First-principles data

Al3InN2As2 [P3m1], P3m1 order with 22% unlike pairs by revPBE+D3(BJ) → average DOS within approximately ±0.4 eV of the Fermi level 0.094 states/eV per atom
B<sub>4</sub>Ge [R-3m] by LAK (remark: doubtful) → average DOS within approximately ±0.4 eV of the Fermi level 0.020 states/eV per atom
Ta<sub>4</sub>WTiC<sub>6</sub> [C2/m], biaxial ε<sub>∥</sub> = +2.4%, (100) plane by vdW-DF-cx → average DOS within approximately ±0.4 eV of the Fermi level 0.339 states/eV per atom, strain energy 23.31 meV atom⁻¹, average of the two in-plane principal stresses (tension taken as positive) 14.08 GPa
Sr3Hf2TaO9 [P4/mmm] by SCAN → average DOS within approximately ±0.4 eV of the Fermi level 0.145 states/eV per atom
Co<sub>2</sub>Pt<sub>3</sub>Si<sub>10</sub> [I4/mmm], biaxial ε<sub>∥</sub> = +1.2%, (001) plane by r2SCAN meta-GGA → average DOS within approximately ±0.4 eV of the Fermi level 0.163 states/eV per atom, strain energy 2.167 meV atom⁻¹, average of the two in-plane principal stresses (tension taken as positive) 2.057 GPa
W<sub>2</sub>MoReSe<sub>8</sub> [P3m1], under 4 GPa pressure by PBE+D3(BJ) → average DOS within approximately ±0.4 eV of the Fermi level 0.244 states/eV per atom, maximum local spin moment 0.001 Bohr magnetons
MgNiTi4O8 [F-43m] by GGA-PBEsol (remark: doubtful) → average DOS within approximately ±0.4 eV of the Fermi level 0.551 states/eV per atom
ordered Si<sub>3.5</sub>Ge<sub>1.5</sub>C<sub>2</sub> [R3m] by rev-vdW-DF2 → average DOS within approximately ±0.4 eV of the Fermi level 0.238 states/eV per atom
Zr<sub>2</sub>VN<sub>3</sub> [C2/m], biaxial ε<sub>∥</sub> = -1%, (001) plane by GGA-PBEsol → average DOS within approximately ±0.4 eV of the Fermi level 0.481 states/eV per atom, maximum local spin moment 1.098 Bohr magnetons, strain energy 4.307 meV atom⁻¹, average of the two in-plane principal stresses (tension taken as positive) -6.179 GPa
Sn4Pb4C5Ge3 [P3m1] by DFT-LDA → average DOS within approximately ±0.4 eV of the Fermi level 0.310 states/eV per atom
Li<sub>2</sub>Mn<sub>3</sub>GaO<sub>8</sub> [R-3m], under +1.5% shear between [11-20] and [0001] by GGA-PBEsol → average DOS within approximately ±0.4 eV of the Fermi level 0.247 states/eV per atom, near-E<sub>F</sub> spin polarization -95.46 %, maximum local spin moment 2.511 Bohr magnetons, strain energy 0.432 meV atom⁻¹, shear stress 0.896 GPa
Mn<sub>2</sub>InSb [P-6m2] by GGA-PBEsol → average DOS within approximately ±0.4 eV of the Fermi level 0.723 states/eV per atom, near-E<sub>F</sub> spin polarization -18.18 %, maximum local spin moment 2.422 Bohr magnetons
Hf<sub>6</sub>O [P-31c], biaxial ε<sub>∥</sub> = -1%, (0001) plane by GGA-PBEsol → average DOS within approximately ±0.4 eV of the Fermi level 0.596 states/eV per atom, strain energy 3.252 meV atom⁻¹, average of the two in-plane principal stresses (tension taken as positive) -2.810 GPa
CoZnO2 [Cm] by GGA-PBE → average DOS within approximately ±0.4 eV of the Fermi level 0.429 states/eV per atom, near-E<sub>F</sub> spin polarization -92.97 %, maximum local spin moment 2.356 Bohr magnetons
Ti<sub>3</sub>W<sub>2</sub>Al<sub>11</sub> [P4mm] by r2SCAN meta-GGA → average DOS within approximately ±0.4 eV of the Fermi level 0.360 states/eV per atom
Hf<sub>3</sub>Zr<sub>2</sub>TiN<sub>6</sub> [C2/m] by GGA-PBEsol → average DOS within approximately ±0.4 eV of the Fermi level 0.336 states/eV per atom
IrPt<sub>7</sub>Si<sub>8</sub> [Pm], biaxial ε<sub>∥</sub> = +3%, (100) plane by r²SCAN+rVV10 → average DOS within approximately ±0.4 eV of the Fermi level 0.255 states/eV per atom
TiNb<sub>2</sub>N<sub>3</sub> [P4/mmm], under +2.25% shear between [110] and [001] by GGA-PBEsol → average DOS within approximately ±0.4 eV of the Fermi level 0.464 states/eV per atom, strain energy 1.532 meV atom⁻¹, shear stress 2.295 GPa
ordered Ta<sub>0.5</sub>Nb<sub>0.5</sub>C [P-6m2], P-6m2 site ordering, fraction of unlike pairs = 100% by GGA-PBE (remark: doubtful) → average DOS within approximately ±0.4 eV of the Fermi level 0.446 states/eV per atom
ordered TaSe<sub>1.5</sub>Te<sub>0.5</sub> [P3m1] by PBE+D3(BJ) → average DOS within approximately ±0.4 eV of the Fermi level 0.575 states/eV per atom
HfTi<sub>2</sub>Ta<sub>3</sub>N<sub>6</sub> [Pmm2], +1.5% [001] uniaxial strain by PW91 → average DOS within approximately ±0.4 eV of the Fermi level 0.421 states/eV per atom
Ti<sub>8</sub>CN<sub>3</sub> [P2/m] by GGA-PBE → average DOS within approximately ±0.4 eV of the Fermi level 0.546 states/eV per atom
ZrTa<sub>3</sub>Nb<sub>4</sub>N<sub>8</sub> [P3m1] by WC → average DOS within approximately ±0.4 eV of the Fermi level 0.233 states/eV per atom
Mo<sub>9</sub>PtNiCu [P4mm] by DFT-LDA → average DOS within approximately ±0.4 eV of the Fermi level 0.765 states/eV per atom